Calculations on the second transition state in the aqueous oxidation of the Si-Si bond of Si(SiH3)F2-SiH3 (a cluster model of silicon) by H2O2 (3 further explicit waters, etchant at 1 mol/L, multistep oxidation; at this point: Si-O forms, Si-Si breaks, O-O breaks and H transfer) with B3LYP-D4/C-PCM yield a Si–Si_LG distance (LG: leaving group) of 2.446 Å and an imag. freq. (abs. value) of 272 1/cm.
With B3LYP-D4/C-PCM, we obtain for the transition state in the aqueous oxidation of the Si-Si bond of SiH2(SiH3)-SiH3 (a cluster model of silicon) by Br2 (3 further explicit waters, etchant at 1 mol/L, one-step oxidation; at this point: Si-Br forms, Si-O forms, Si-Si breaks and Br-Br breaks) a Si–Si_LG distance (LG: leaving group) of 2.452 Å, an imag. freq. (abs. value) of 101 1/cm, a forming Si–Br bond distance of 3.143 Å and an angle θ between the incipient bond and the bond to the leaving group (LG) of 130 deg.
Calculations on the first transition state in the aqueous oxidation of the Si-Si bond of Si(OH)-Si at a corner of a ten-atom cage cut from silicon and capped with H, as on a (111) face (a cluster model of silicon) by peracetic acid (3 further explicit waters, etchant at 1 mol/L, multistep oxidation; at this point: Si-O forms and 2 H transfers) with B3LYP-D4/C-PCM yield a Si–Si_LG distance (LG: leaving group) of 2.444 Å, an imag. freq. (abs. value) of 481 1/cm, a forming Si–O bond distance of 2.063 Å and an angle θ between the incipient bond and the bond to the leaving group (LG) of 171 deg.
Calculations on the second transition state in the aqueous cleavage of the Si-Si bond of Si(OSiH3)(SiH3)(OH)-SiH3 (a cluster model of silicon with oxygen) by water (3 further explicit waters, in pure water, associative path; at this point: Si-Si breaks) with B3LYP-D4/C-PCM yield a Si–Si_LG distance (LG: leaving group) of 2.980 Å and an imag. freq. (abs. value) of 90 1/cm.